Calculated properties

With GGA-PBEsol, we obtain for trigonal Ag3CeBi2 (P-3m1, #164) (remark: without LO-TO splitting) a highest zone-center phonon of 131 cm-1.